DFT results

rock-salt LaAs, (001) biaxial strain, ε = -3.6% | PBE+D3(BJ) | lowest optical phonon at the zone centre (negative if imaginary): 109.1 cm⁻¹